The (0 1 0) face of Co2HMnO6 [Pmn2_1, no. 31] was studied in r2SCAN meta-GGA, where its surface energy equals 1.11 J/m2.
Within r2SCAN meta-GGA, ScB [P3m1] is found to have a volume of 14.2 Å³/atom.
AlCo4GaU4 [P4/m, no. 83] was studied in r²SCAN, from the elastic constants, where its longitudinal sound speed of a polycrystal equals 3.53 km/s, its shear sound speed of a polycrystal equals 1.63 km/s and its Debye temperature from the elastic constants equals 209 K.
MgSc5Si [C2/m, no. 12] was studied in r2SCAN meta-GGA, where its volume equals 22.6 Å³/atom.
Cu3Cr2F17 [P2/c] was studied in r²SCAN+U+rVV10, where its volume equals 11.2 Å³/atom.
Within DFT (PBEsol), CoSb2Sc3Zr3 [P-62m, no. 189] is found to have a shear modulus of 43 GPa and a Young's modulus of 113 GPa.
BW3 [R-3c, no. 167] was studied in r2SCAN meta-GGA, where its formation energy equals 0.11 eV/atom.
Within r²SCAN+rVV10, SbSe4Y [P2_1/m, no. 11] is found to have a density of 5.24 g/cm³, an energy above competing phases of 77 meV/atom and a cohesive energy of 3.96 eV/atom.